Hf<sub>3</sub>GeC<sub>2</sub> (space group No. 194)
functional: r2SCAN
elastic shear modulus: 130 GPa
Young modulus: 316 GPa

Li<sub>7</sub>In<sub>2</sub> (space group No. 164)
functional: r2SCAN
elastic shear modulus: 12 GPa
Young modulus: 30 GPa

Ag<sub>2</sub>GaBO<sub>4</sub> (space group No. 7)
functional: r²SCAN+rVV10
elastic shear modulus: 34 GPa
Young modulus: 94 GPa

KZnSb (space group No. 194)
functional: r²SCAN+rVV10
elastic shear modulus: 22 GPa
Young modulus: 54 GPa

Ca<sub>3</sub>Pd<sub>4</sub>Ge<sub>4</sub> (space group No. 71)
functional: r2SCAN
elastic shear modulus: 43 GPa
Young modulus: 113 GPa

SrNiGe (space group Pnma)
functional: r2SCAN
elastic shear modulus: 28 GPa
Young modulus: 72 GPa

Co<sub>2</sub>Ga<sub>2</sub>Ge (space group No. 164)
functional: r²SCAN+rVV10
elastic shear modulus: 84 GPa
Young modulus: 216 GPa

BaAu2P4 (space group Fddd)
functional: r2SCAN
elastic shear modulus: 16 GPa
Young modulus: 42 GPa